Simulation summary

In-Ga-O in the amorphous phase (In:Ga at. ratio 1:1), O atom (bonded to 2 In and 1 Ga; 2.58 Å from the defect) at interstitial H (charge -1; as a hydroxyl; nearest metals Ga at 2.3 Å, Ga at 2.5 Å, In at 2.6 Å, Ga at 2.6 Å and In at 2.9 Å) / r²SCAN (remark: such values missed their lab check; a learned potential made the glass; metals trap two of the electrons, and in HSE06 such forms are almost never as stable as charge +1; includes a lasting rearrangement of the glass) / ¹⁷O quadrupole coupling constant (C_Q): 5.91 MHz / EFG tensor asymmetry: 0.43
a-In₂O₃ with interstitial H, 180-atom supercell, sample 7, E_F at the CBM, referenced to ½H₂ / HISS (remark: a learned potential made the glass; not checked against measurements) / lowest defect formation energy over all sites, charge state +1: -1.13 eV
a Ga vacancy near the interface of Si3N4 on the polar faces of Al0.25Ga0.75N, 3.9 Å into the Al0.25Ga0.75N from interface 2, the N face, (000-1), of Al0.25Ga0.75N against Si3N4, at a site bonded to 4 N, Fermi level at the VBM of Al0.25Ga0.75N, against α-Ga / r²SCAN (remark: one site in one model; a nearby site is lower; a lower state of another sort isn't counted; not checked against measurements) / E^f (q = -1): 8.41 eV
atomic H adsorbed on Al-terminated Al3Ta(110) precovered with 10.0 C per nm², 1.4 nm² cell / r2SCAN+rVV10//rev-vdW-DF2 (remark: the same calculation in rev-vdW-DF2 missed its lab check on clean surfaces; the surface itself rearranges; the layer rearranges into a lower form than its reference; may include a further rebuilding of the surface) / formation energy referenced to gas-phase H₂: -0.52 eV / ΔΔE_ads vs. clean surface (positive = weaker binding): -0.57 eV
hexagonal titanium diboride (P6/mmm), structure type AlB₂, tensile axis ∥ [0001], other σ_ij = 0 / r²SCAN (remark: past the first instability in r2SCAN) / ε_trans along [21̄1̄0] at ε_axial = +27.5%: -1.9 % / ε_trans along [21̄1̄0] at ε_axial = +30%: -2.0 % / ε_trans along [21̄1̄0] at ε_axial = +32.5%: -2.1 % / ε_trans along [21̄1̄0] at ε_axial = +35%: -2.2 % / ε_trans along [21̄1̄0] at ε_axial = +37.5%: -2.4 % / ε_trans along [21̄1̄0] at ε_axial = +40%: -2.5 %
amorphous InGaZnO₄ with an areal OH density of 6.9 groups/nm², reaction O-In(acac)2* + H2O → O-In(OH)(acac)* + Hacac (co-reactant's ligand exchange; following O-H* + In(acac)3 → O-In(acac)2* + Hacac; the grafted In is bonded to two O of the surface), in-plane supercell area 1.16 nm² / HSE06-D3(BJ)//r2SCAN+rVV10 (remark: not checked against measurements; one patch of a glass that a learned potential made) / ΔE_rxn from the separated reactants to the separated products, at the most favourable site found: 0.38 eV
gas-phase formation of AlH₃ and CH₄ from AlH₂(CH₃) and H₂ by protonolysis / ωB97X-D3(BJ) / change in entropy from reactants to products at 298 K and 1 bar: -7.2 J/(mol K) / ΣZPE(products) − ΣZPE(reactants): 13.7 kJ/mol
parallel WS₂ bilayer whose stacking order changes from AbA BcB to AbA CaC as one layer slides over the other, with +2% biaxial strain applied, stacking notation starts at the bottom, capitals mark anions / rev-vdW-DF2 (remark: not checked against measurements; this method probably binds layers somewhat too strongly) / interlayer binding energy E_b: 21.92 meV Å⁻² / sliding energy barrier: 16.56 meV per unit cell / lateral sliding barrier divided by the in-plane cell area: 1.829 meV Å⁻²
In-Ga-O in the amorphous phase (In:Ga at. ratio 1:2), Ga atom (neighbours O at 1.85, 1.87 and 1.88 Å; H at 1.60 Å; nearest metal Ga at 3.06 Å; 1.6 Å from the defect) at an O vacancy holding one H (charge +1; as H on metal; the missing O was bonded to 1 In and 2 Ga; nearest metals Ga at 1.8 Å, Ga at 1.9 Å, In at 2.1 Å, Ga at 3.0 Å and Ga at 3.3 Å) / HSE06 ΔSCF on r2SCAN geometries (remark: not checked against measurements; a learned potential made the glass; without the cell's charged background, about 0.2 eV higher per unit of positive charge) / Ga 2p core-level binding energy shift relative to the Ga average in the defect-free film: 0.30 eV
interstitial H atom near the interface of a Si₃N₄ layer on Si(111), 0.1 Å into a-Si₃N₄ from interface 2, 1 N neighbours at q = +1, 1 Si neighbours at q = -1, E_F = E_VBM(Si), vs. H₂ molecules / r²SCAN (remark: one site in one model; not checked against measurements) / E^f (q = +1): 0.26 eV / E^f (q = 0): 0.59 eV / E^f (q = -1): 0.99 eV
Hf₀.₅Zr₀.₅O₂ (polar orthorhombic Pca2₁) doped with Be on 3.12% of the cation sublattice and charge-balanced by vacancies on 1.56% of O sites, Zr₁₆Hf₁₅BeO₆₃ SQS (one configuration), (001) film strained biaxially by 0%, collective polarization reversal, anions crossing the cation planes, Pbcm-mediated / r2SCAN+rVV10 (remark: this method missed its lab check; real films switch at far lower fields) / intrinsic E_c from the steepest slope of the path (forward): 14.8 MV/cm / backward-switching intrinsic E_c, from the steepest gradient of the energy–polarization path: 14.7 MV/cm
inward diffusion of O at the TiN(100) surface, 1.4 O atoms/nm², from the lowest-energy site within 2.15 Å below the surface to the lowest-energy site at a depth of 2.15–4.3 Å / BEEF-vdW on rescaled rev-vdW-DF2 geometries (remark: not checked against measurements; a host atom moved far off its site; not the effective barrier, as the route passes a lower minimum that would trap the atom) / E_TS − E_IS without zero-point energy: 3.34 eV
reaction TiCpCl3(g) + 4 SiH2Cl2(g) → TiSi2(s) + CpH(g) + 2 SiCl2(g) + 7 HCl(g) / RPBE//rev-vdW-DF2 (remark: this method missed its lab check, putting depositions too far uphill) / ΔE_el for the reaction: 8.37 eV / ΔG at 200 °C with each gas at 1 bar: 4.99 eV / ΔG at 300 °C with each gas at 1 bar: 4.33 eV / ΔG at 400 °C with each gas at 1 bar: 3.67 eV
reaction Al(N(CH3)2)2I* → Al(N(CH3)2)I* + N(CH3)2* on Al/Cu-terminated θ-CuAl2(101) / harmonic transition-state theory on optB88-vdW//rev-vdW-DF2 (remark: the same calculation in rev-vdW-DF2 missed its lab check on barriers) / log10(k_f/s⁻¹) at 200 °C: 7.3 / log10(k_f/s⁻¹) at 300 °C: 8.5 / log10(k_f/s⁻¹) at 400 °C: 9.3 / log10 of the reverse rate constant in s⁻¹ at 300 °C, per site at unit coverages: 9.1 / log10 of the reactive uptake coefficient per gas-surface collision at T = 300 °C: 0.0
adsorbate-free GaAs(110), reaction NH3(g) → NH2* + H* (dissociative adsorption; NH2 goes to the Ga atom and H to the As atom) at two bonded surface atoms (bare Ga and bare As), in-plane supercell area 1.35 nm² / HSE06-D3(BJ)//r2SCAN+rVV10 (remark: not checked against measurements) / reactant adsorption energy (negative if bound): -1.35 eV / E_rxn (product vs. separated reactants): -0.19 eV
reaction Hf(CpH)* → Hf* + CpH* on Hf/N-terminated HfN(100) / rev-vdW-DF2 (remark: this method puts whole depositions too far uphill) / reaction energy at infinite separation of the adsorbed species: 1.07 eV
In-Zn-O in the amorphous phase (In:Zn at. ratio 1:2), Zn atom (bonded to 5 O; to 4 O without the defect; 3.19 Å from the defect) at an O vacancy (charge +2; the missing O was bonded to 2 In and 2 Zn; nearest metals Zn at 1.7 Å, In at 2.2 Å, In at 2.3 Å, Zn at 2.9 Å and Zn at 3.2 Å) / r²SCAN (remark: such values missed their lab check; a learned potential made the glass; the sign means little, as η is near 1) / ⁶⁷Zn C_Q: -14.0 MHz / EFG tensor asymmetry: 0.90
As vacancy near the heterointerface of In₀.₅Al₀.₅As grown pseudomorphically on In₀.₅Ga₀.₅As(001), In₀.₅Al₀.₅As side of interface 1, d = 2.2 Å, NN = 2 Al + 2 In / HSE (remark: one site in one model) / total spin magnetisation in charge state -1: 0.00 Bohr magnetons / d_min(Al-In) across the vacancy, q = -1: 2.94 Å
In-Zn-O in the amorphous phase (In:Zn at. ratio 1:3), O atom (bonded to 1 In and 3 Zn at 1.96 to 2.23 Å), melt-quench model no. 7, without defects / LAK on r2SCAN geometries (remark: such values missed their lab check; a learned potential made the glass) / ¹⁷O quadrupole coupling constant (C_Q): -2.07 MHz
GaP (F-43m) with Se on 1.56% of the P sites (3.9×10²⁰ cm⁻³), periodic array of neutral dopants, at the undoped r2SCAN lattice, no spin-orbit coupling / r²SCAN (remark: not checked against measurements) / height of the L valley above the bottom of the conduction band in the pure host: 0.184 eV / Δ(E_L − E_c) of the L conduction valley on doping: 0.014 eV / energy of the Γ valley above the CBM (undoped): 0.486 eV / change in Γ-valley energy upon doping, measured from the conduction band edge: -0.045 eV
HfS₂ (P-3m1) with N replacing 2.08% of the S atoms, i.e. 6.2×10²⁰ N atoms per cm³, non-SOC calculation, bulk layered phase, ordered array of charge-neutral dopants, undoped lattice constants from r2SCAN+rVV10 / LAK on r2SCAN+rVV10 geometries (remark: the same calculation in HSE06 missed its lab check) / calculated Δ(E_C − E_V) of the pristine host with the same density p of jellium-compensated holes: 0.021 eV / Drude effective mass of the pure host with as many valence-band holes on a homogeneous negative background: 0.857 m_e / unscreened plasmon energy of the undoped host at matched hole density in a homogeneous neutralizing background: 0.999 eV
a-In–Ga–Zn–O with cation ratio In:Ga:Zn = 1:3:2, metal with the most spin at an O vacancy holding one H (charge 0; with one electron trapped on metals) / r²SCAN (remark: not checked against measurements; a learned potential made the glass; this method's Ga and In couplings were 30 to 70% too small in two measured radicals; the isotropic part lacks core polarization; such forms are almost never the stable ones) / isotropic ¹¹⁵In hyperfine coupling, mean over 4 sites where that is In: 4585 MHz / ¹¹⁵In isotropic hyperfine constant A_iso (lowest of the 4 sites at which that atom is In): 2694 MHz / ¹¹⁵In isotropic hyperfine parameter a_iso (upper end of the range over 4 sites where that metal is In): 6440 MHz / ¹¹⁵In isotropic hyperfine constant a_iso, 1σ over 4 sites where that metal is In: 1530 MHz
CH3 adsorbed on Al-terminated RuAl(100) precovered with 1.9 dmbd per nm², 1.61 nm² cell, dmbd: 2,3-dimethylbutadiene / rev-vdW-DF2 (remark: this method missed its lab check on clean surfaces) / adsorption energy, with more negative values meaning stronger binding: -2.34 eV
oxygen-modified NiSi(010) (initially bare, 0.9 adsorbed O/nm², Pnma indexing with b as the smallest lattice constant), 1.13 nm² slab cell / r2SCAN+rVV10 (remark: a rebuilt layer, which a real surface needn't reach; from a provisional projection; the starting surface has a lower form) / ICOHP(O-Si), mean for added O bonded to 2 Si: -7.43 eV / ICOBI-derived mean bond order of O–Si bonds formed by added O having 2 Si in the first coordination shell: 0.71
periclase (magnesia), Sn-on-Mg substitution, spin magnetic moments of 1 and 0 μB in charge states +1 and 0, respectively / r²SCAN (remark: one charge is never the lowest (negative U); this method missed its lab check) / trap level E_t − E_v (+/0): 3.59 eV / trap depth E_c − E_t (+/0): 2.10 eV
monoclinic HfO2 (P21/c), Sc on Hf's site next to a vacancy of O, charge +2, spin 1/2, on the O site with 3 Hf at a mean 2.08 Å, about C1 symmetry / DD-PBE0 on HSE06 geometries / total hafnium spin population: -0.02 electrons / total oxygen spin population: 1.03 electrons / total scandium spin population: -0.01 electrons
gas-phase formation of Ta(CH₃)₃ClI and HCl from Ta(CH₃)₃Cl₂ and HI by protonolysis / ωB97X-D3(BJ) / singlet TS entropy relative to isolated reactants (T = 298 K, p = 1 bar): -159.7 J/(mol K) / ZPE contribution to ΔH‡ relative to the separated reactants on the singlet surface: 4.1 kJ/mol
reaction WH2Cp2(g) + 10 O2(g) → W(s) + 10 CO2(g) + 6 H2(g) / CCSD(T) with measured sublimation enthalpies / ΔH_rxn(298 K): -43.25 eV
reaction I2* → 2 I* on Ru/Si-terminated CsCl-type RuSi(110) / harmonic transition-state theory on optB88-vdW//rev-vdW-DF2 (remark: the same calculation in rev-vdW-DF2 missed its lab check on barriers; no saddle, as the path falls straight to the products; a reactant or product has no intact minimum) / log10 of the reverse rate constant in s⁻¹ at 300 °C, per site at unit coverages: -4.5
cubic platinum dialuminide (Fm3̄m), fluorite structure, strained along the (111) plane normal with transverse dimensions clamped / RPBE (remark: not checked against measurements) / uniaxial-strain ideal strength σ_ideal at the first Cauchy stress maximum: 19.1 GPa / critical engineering strain ε_c at peak tensile stress: 19.8 %
the reaction SiN(CH3)2* → N(CH3)2* + Si* on Co/Si-terminated CoSi2(110) / RPBE//rev-vdW-DF2 (remark: not checked against measurements) / reaction energy at infinite separation of the adsorbed species: 0.49 eV
amorphous In-Ga-Zn oxide (In:Ga:Zn = 2:1:3), O atom (bonded to 1 In, 1 Ga and 2 Zn; 3.21 Å from the defect) at interstitial H (charge +1; as a hydroxyl; nearest metals Zn at 2.4 Å, Zn at 2.5 Å, In at 2.5 Å, Ga at 2.7 Å and In at 2.7 Å) / r²SCAN (remark: not checked against measurements; a learned potential made the glass; includes a lasting rearrangement of the glass; without the cell's charged background, about 0.2 eV higher per unit of positive charge; with the core hole its sign may differ) / initial-state O 1s core-level shift (CLS) from the mean O binding energy in the defect-free film: -0.31 eV / ΔE_B(O 1s, initial state) with respect to the same site in the defect-free cell: 0.05 eV